Simulation summary

r2SCAN gives zinc aluminum selenide (ZnAl<sub>2</sub>Se<sub>4</sub>) in I-42m, no. 121 a m<sub>e</sub>* of 0.22 m_0.

r²SCAN+U gives ZnCo<sub>3</sub>O<sub>7</sub> in R-3, no. 148 a m<sub>e</sub>* of 5.70 m_0.

r2SCAN predicts that rubidium tetrafluoroaluminate (RbAlF<sub>4</sub>) in I4/mcm, no. 140 has a m<sub>e</sub>* of 0.52 m_0.

r²SCAN+rVV10 gives Ba<sub>3</sub>Al<sub>2</sub>P<sub>4</sub> in Pnma, no. 62 a m<sub>e</sub>* of 1.10 m_0.

r2SCAN predicts that MgZn2N2 in P-3m1 has a m<sub>e</sub>* of 0.12 m_0.

r²SCAN+rVV10 predicts that FrYSe<sub>2</sub> in R-3m, no. 166 has a m<sub>e</sub>* of 0.46 m_0.

r2SCAN predicts that SrScF<sub>5</sub> in Immm, no. 71 has a m<sub>e</sub>* of 4.00 m_0.

r2SCAN gives potassium chlorosulfonate (KSO<sub>3</sub>Cl) in P-3m1, no. 164 a m<sub>e</sub>* of 1.20 m_0.

r²SCAN+rVV10 predicts that C<sub>14</sub>H<sub>17</sub>N<sub>3</sub>S in P-1, no. 2 has a m<sub>e</sub>* of 4.80 m_0.

r²SCAN+rVV10 predicts that Cs<sub>3</sub>CdGe<sub>2</sub>Br<sub>9</sub> in P-3m1, no. 164 has a m<sub>e</sub>* of 0.22 m_0.

r²SCAN+U predicts that LaMoO<sub>4</sub> in C2/c, no. 15 has a m<sub>e</sub>* of 1.30 m_0.

r²SCAN+rVV10 gives Pr<sub>2</sub>TeS<sub>2</sub> in P-3m1, no. 164 a m<sub>e</sub>* of 0.55 m_0.

r²SCAN+rVV10 predicts that Ba<sub>2</sub>CaNpS<sub>6</sub> in P2<sub>1</sub>/c, no. 14 has a m<sub>e</sub>* of 3.00 m_0.

r²SCAN+U predicts that BiSnMoO6 in P42nm has a m<sub>e</sub>* of 2.70 m_0.

r²SCAN+U predicts that Na3MoF6 in P21/c has a m<sub>e</sub>* of 0.58 m_0.

r²SCAN+rVV10 gives C<sub>9</sub>H<sub>8</sub>O<sub>4</sub>S in P-1, no. 2 a m<sub>e</sub>* of 3.40 m_0.